Formula & Case & Functional & Result \\
\hline
gas-phase formation of In(OOH)F₂ and HF from InF₃ and H₂O₂ by protonolysis & - & ωB97X-D3(BJ) & In-O distance (new bond in the first product) 2.01 Å; In-O Mayer bond order (new bond in the first product) 1.04; Hirshfeld charge on the In in the first product 0.90 e; H-F distance (new bond in the second product) 0.93 Å; H-F Mayer bond order (new bond in the second product) 0.97 \\
TS1 (aqueous In–O cleavage by H₂PO₄⁻, In(OH)₂(H₂O)-OIn(OH)₂(H₂O) cluster model of In₂O₃) & 3 further explicit waters, etchant at 1 mol/L, a path on which the metal first binds the new group; at this point: In-O forms and H transfer & B3LYP-D4/C-PCM & In-O distance (bond to the leaving group) 2.161 Å; magnitude of the imaginary frequency 63 cm-1; In-O distance (forming bond) 2.743 Å; angle between the forming bond and the bond to the leaving group 83 degrees \\
transition state for aqueous cleavage of the In-O bond in the InCl₂(H₂O)-OIn(OH)₂(H₂O) cluster model of In₂O₃ by OH⁻ & 3 further explicit waters, etchant at 1 mol/L, hydrolysis; at this point: In-O breaks & B3LYP-D4/C-PCM & In-O distance (bond to the leaving group) 3.058 Å; magnitude of the imaginary frequency 85 cm-1 \\